DFT results

r2SCAN+U predicts that tetragonal W3CuY4Ba8O24 (space group I4/mmm) has an electron occupation of the 5p subshell per barium atom of 5.9, a VBM-referenced center of mass of the occupied Ba 5p partial DOS of -12.21 eV, an electron occupation of the 4d subshell per yttrium atom of 1.3, a VBM-referenced center of mass of the occupied Y 4d partial DOS of -3.71 eV, an electron occupation of the 3d subshell per copper atom of 9.2 and a VBM-referenced center of mass of the occupied Cu 3d partial DOS of -3.38 eV.
r2SCAN+rVV10 gives triclinic TcHgTl2Cl8 (space group P-1) a formation energy per atom of -1.10 eV atom⁻¹.
r²SCAN predicts that YFe2Si2B (space group P4/mmm) has an avg. spin mag. moment per Fe (own + induced) of 1.67 Bohr magnetons.
GW (G0W0 from r2SCAN) gives rhombohedral Al3O3N (space group R-3m) a calculated direct band gap of 7.13 eV, a Z factor at the valence band edge of 0.81 and a Z_CBM of 0.86.
r2SCAN+rVV10 shifted to the HSE06 gap predicts that monoclinic NbSrCsS4 (space group P21/m) has an index of refraction at 589 nm for light polarized perpendicular to the ab-plane of 2.26, a refractive index along the b axis at 589 nm of 2.30 and a refractive index along the a axis at 589 nm of 2.34.
r²SCAN predicts that monoclinic Li2SO4·H2O (space group P21) has a band gap pressure coefficient of 152 meV/GPa, a calculated dE_g/d ln V of -4.61 eV, a calculated V(∂Eg^dir/∂V) of -4.71 eV and a bulk modulus −V(∂P/∂V) of 30.2 GPa. When it is measured, the bulk modulus is 31.3 GPa (single crystal, 298 K, Reuss value from measured single-crystal elastic constants).
r²SCAN predicts that rhombohedral Ru2NiY4 (space group R-3m) has an interband contribution to ε2 at 0.5 eV of 54, an interband contribution to ε2 at 0.75 eV of 57, an interband contribution to ε2 at 1 eV of 43, an interband contribution to ε2 at 1.25 eV of 31, an interband contribution to ε2 at 1.5 eV of 25 and an interband contribution to ε2 at 2 eV of 16.
r2SCAN+rVV10 gives monoclinic SrSiAs2 (space group C2/c) a formation energy relative to the convex hull of 17 meV per atom, an atomisation energy per atom of 3.99 eV atom⁻¹ and a calculated density of 4.37 g cm⁻³.
r²SCAN predicts that double perovskite IrMgSm2O6 (remark: 4f levels left out; 4f moments left out) has a band gap pressure coefficient of -4.0 meV/GPa, a calculated dE_g/d ln V of 0.71 eV, a calculated V(∂Eg^dir/∂V) of 0.65 eV, a volume dependence of the magnetic moment, ∂ln m/∂ln V of 0.34 and a bulk modulus −V(∂P/∂V) of 179 GPa.
r²SCAN predicts that Ni5Zn2GaB2 (space group P4/mbm) has an electron occupation of the 3d subshell per nickel atom of 8.9, an EF-referenced center of mass of the occupied Ni 3d partial DOS of -2.49 eV, an electron occupation of the 3d subshell per zinc atom of 10, an EF-referenced center of mass of the occupied Zn 3d partial DOS of -7.68 eV, an electron occupation of the 4s subshell per gallium atom of 1.2 and an EF-referenced center of mass of the occupied Ga 4s partial DOS of -7.79 eV.
r2SCAN+rVV10 predicts that orthorhombic CaTl2NaCl5 (space group Cmc21) has an absolute value of eQV_zz/h at the calcium nucleus of 1.27 MHz and a highest zero-field quadrupole resonance frequency of the Ca nuclei of 0.270 MHz.
r²SCAN gives orthorhombic Pt3NiCo4 (space group Immm) a saturation magnetization of 1.12 T and a DOS spin polarization at EF of -70 %.
r2SCAN+U gives monoclinic TiCaF5 (space group C2/c) an elastic stiffness C44 of 30.2 GPa, an elastic stiffness C55 of 56.4 GPa, an elastic stiffness C66 of 14.8 GPa, an elastic stiffness C15 of 54.5 GPa, an elastic stiffness C25 of -20.9 GPa and an elastic stiffness C35 of -23.0 GPa.
r2SCAN+U shifted to the HSE06 gap predicts that monoclinic MnCoP4O12 (space group C2/c) has an index of refraction at 40° to the a-axis for a wavelength of 589 nm of 1.62, a refractive index along the b axis at 589 nm of 1.63 and a refractive index n for 589 nm light polarised at 11° to the c axis of 1.64.
r²SCAN predicts that Y2Au3Si (space group Fmmm) has a width of the hyperbolic region of 0.00 eV and an average imaginary part of the interband relative permittivity (800–2500 nm) of 38.
r²SCAN predicts that orthorhombic In6Fe6Sc (space group Immm) has a shortest Fe–Fe bond length of 2.63 Å, a Fe–In nearest-neighbor distance of 2.72 Å and a Sc–In nearest-neighbor distance of 2.99 Å.
r²SCAN gives Remeika phase Sn13Rh4Sm3 an unscreened free-electron (Drude) plasma energy of 1.94 eV, a lowest plasmon frequency of 14.55 eV, a solar energy absorption of an opaque layer of 39 %, a luminous transmittance T_lum for a 10 nm thin film of 15 % and an average imaginary part of the interband relative permittivity (800–2500 nm) of 49.
r²SCAN gives triclinic V3PdS6 (space group P-1) a largest local spin moment inside an integration sphere of 1.32 Bohr magnetons.
r²SCAN predicts that orthorhombic Al11Ca3 (space group Immm) has a R at λ = 450 nm of 69 %, a R at λ = 550 nm of 64 %, a R at λ = 633 nm of 62 % and a R at λ = 650 nm of 62 %.
r²SCAN predicts that orthorhombic PtSr2O4 (space group Cmce) has an average volume per atom of 14.1 Å^3/atom.
r²SCAN gives orthorhombic IrRh2Sr2 (space group Immm) an average volume per atom of 22.4 Å^3/atom.
r2SCAN+U predicts that Sr2NiSbO6 (space group I4/m) has an electron effective mass in the ab plane of 3.8 m0 and an effective electron mass in the c direction of 1.3 m0.
r2SCAN+rVV10 gives In4Te3 (space group Pnnm) an energy separation between the two highest valence bands of 0.20 eV.
r²SCAN gives cubic AlCo4S8 (space group F-43m) a volume dependence of the magnetic moment, ∂ln m/∂ln V of 0.13 and a bulk modulus −V(∂P/∂V) of 85.8 GPa.
r2SCAN+rVV10 gives triclinic C8H8HoNO9 (space group P-1) a bulk/shear modulus ratio of 2.99, a P-wave velocity VP of 4.38 km/s, a shear wave velocity of 2.11 km/s, a mean sound velocity vm of 2.37 km/s, a T_Debye of 328 K and a theoretical minimum κL of 1.0 W/(m K).
r²SCAN predicts that Zr4MoPd3 (space group P4/mmm) has an average volume per atom of 18.6 Å^3/atom.
r²SCAN gives tetragonal Pd4MnBa2As3 (space group P-4m2) an average volume per atom of 21.1 Å^3/atom.
r²SCAN predicts that orthorhombic Ga2AgY6 (space group Immm) has an average volume per atom of 27.1 Å^3/atom.
r²SCAN predicts that orthorhombic Y3BS2 (space group Fddd) has a CIELAB lightness L* of 60, a CIELAB a* (+ red, − green) of 7, a color parameter b* of 5 and a C*ab of 8.
HSE predicts that triclinic CoCu3Cs2F10 (space group P-1) has a maximum absolute local magnetic moment on Co (atomic-sphere integration) of 2.63 Bohr magnetons and a maximum absolute local magnetic moment on Cu (atomic-sphere integration) of 0.83 Bohr magnetons.
r²SCAN predicts that tetragonal BiPtMg2 (space group P4/mmm) has an unscreened free-electron (Drude) plasma energy of 7.69 eV, a smallest principal value of unscreened ħω_p of 6.53 eV, a lowest plasmon frequency of 12.05 eV, a plasmonic quality factor −ε1/ε2 at 633 nm of 1.5, a solar energy absorption of an opaque layer of 20 % and a luminous transmittance T_lum for a 10 nm thin film of 31 %.
r²SCAN gives ZrFeZn (space group Imma) a width of the hyperbolic region of 0.00 eV and an average imaginary part of the interband relative permittivity (800–2500 nm) of 37.